Computed values

We ran DFT (r2SCAN) on Te substituting for Sb (next to 5 In and 1 Sb) in In3AsSb2 (C2/m) (1 in 8) and found that its mean density of states in a window of roughly ±0.4 eV centred on EF is 0.359 states/eV per atom.

We ran DFT (r2SCAN) on Hf-site La (8-fold site) in Hf5Ge3 (P63/mcm) (1 in every 20 substituted) and found that its unit-cell parameter a is 8.009 Å, its c lattice constant is 5.596 Å, its ⟨d⟩ from the doped site to its 8 NNs is 2.921 Å and its ΔV_atom/V_atom is 2.456 %.

We ran r2SCAN+D3(BJ)-ATM+SOC on a neutral N interstitial in TiNb3C2N2 (I4/mmm) (32 atoms per supercell, pure elements as reference) and found that its E_f is 3.30 eV.

We ran hybrid DFT (HSE06) on vanadium-site Nb in Zr2V3Cr (R-3m) (1 in every 12 substituted) and found that its substitution energy is 0.12 eV.

We ran PET-MAD-S 1.6 (machine-learned potential) on RuIr3 (Pm-3m) and found that its volume is 14.1 A^3/atom.

We ran hybrid DFT (HSE06) on a (10-10)-oriented film of Mg6MnGa2 (about 14 Å thick, orientation given in the ordered crystal's axes, with indium in place of the outermost gallium) (remark: doubtful) and found that its workfunction is 3.90 eV.

When the (001) surface of BaSrGe3 (Cmcm) (8.4 Å film) is calculated with DFT (r2SCAN), the avg. NN distance rNN is 2.860 Å, the film thickness measured between the outermost atomic centers is 6.839 Å and the minimum atomic pair distance r_min is 2.441 Å.

We ran hybrid DFT (HSE06) on a ZnSiO3(11-20) slab (R3m) (slab thickness = 7.8 Å) and found that its EA is 3.55 eV.

When an AgAl3(1 0 1) slab (P4/nmm) (slab thickness = 11.3 Å) is calculated with r2SCAN+SOC, the workfunction is 4.27 eV.

We ran HSE06+D3(BJ) on a neutral Te antisite on the Sb site in SbTeI (C2/m) (36-atom host supercell) and found that its calculated largest energy gap near the Fermi level is 0.648 eV, its calculated ε(lowest unoccupied) − ε(highest occupied) is 0.648 eV, its net spin magnetic moment per cell is 1 Bohr magnetons and its maximum spin magnetic moment on a single atom is 0.340 Bohr magnetons. Experiment gives undoped SbTeI (phase not stated) an optical gap of 1.25 eV (along c, E parallel to c).

When a Hf5MoRu4(1 1 0) slab (P4/mmm) (slab thickness = 4.5 Å) is calculated with DFT-PBEsol, the mean density of states in a window of roughly ±0.2 eV centred on EF is 0.738 states/eV per atom.

We ran DFT (LDA) on Se-site Sb in MgAl2Se4 (I-42m) (1 in every 20 substituted) and found that its net spin magnetic moment per cell is 0.997 Bohr magnetons and its maximum spin magnetic moment on a single atom is 0.269 Bohr magnetons.

When In5Al3Sb8 (Cm) is calculated with B3LYP, the calculated largest energy gap near the Fermi level is 1.032 eV and the calculated ε(lowest unoccupied) − ε(highest occupied) is 1.032 eV.

When Sc substituting for Ta in Ba4Ta2O9 (P63/m) (1 in 4) is calculated with BEEF-vdW, the net spin magnetic moment per cell is 2 Bohr magnetons and the maximum spin magnetic moment on a single atom is 0.316 Bohr magnetons.

We ran r2SCAN+rVV10 on Zr substituting for W in 2H-WS2 (P63/mmc) (1 in 8) and found that its calculated largest energy gap near the Fermi level is 0.453 eV and its calculated ε(lowest unoccupied) − ε(highest occupied) is 0.000 eV. Experiment gives undoped WS2 (2H, P63/mmc) a band gap of 1.35 eV (bulk).

When an orthorhombic PbCl2(0 0 1) slab (slab thickness = 10.0 Å) is calculated with DFT-PBEsol, the IP is 7.06 eV.

When the (010) surface of Al2O3 (C2/c) (8.6 Å film) is calculated with TASK, the EA is 1.28 eV. Measurements on Al2O3 (amorphous) find an electron affinity of 3 eV.

When an AuAg(0 0 1) slab (Imma) (slab thickness = 16.2 Å) is calculated with MS-B86bl, the calculated energy band gap is 0.00 eV.

We ran DFT-PBEsol on Mn2AuS4 (Fd-3m) and found that its unit-cell parameter a is 9.793 Å.

We ran SG4 on Ni5SiSeS (Cmcm) and found that its mean density of states in a window of roughly ±0.4 eV centred on EF is 0.562 states/eV per atom.

We ran HISS on Y-site Sc in YCu4 (Fmmm) (1 in every 6 substituted) and found that its mean density of states in a window of roughly ±0.4 eV centred on EF is 0.353 states/eV per atom.

We ran r2SCAN+rVV10 on Cu-site Fe in Sc2Rh5CuB2 (P4/mbm) (1 in every 4 substituted) and found that its mean density of states in a window of roughly ±0.4 eV centred on EF is 0.429 states/eV per atom, its spin polarisation near the Fermi level is 0.33 %, its net spin magnetic moment per cell is 4.527 Bohr magnetons and its maximum spin magnetic moment on a single atom is 3.411 Bohr magnetons.

When a neutral Cd vacancy defect (next to 4 Te) in Cd3ZnS2Te2 (Pmm2) (32 atoms per supercell, pure elements as reference) is calculated with DFT (r2SCAN), the E_f is 2.44 eV.

We ran hybrid DFT (HSE06) on Pb substituting for In in Zr2InN (P63/mmc) (1 in 8) and found that its mean density of states in a window of roughly ±0.4 eV centred on EF is 0.329 states/eV per atom.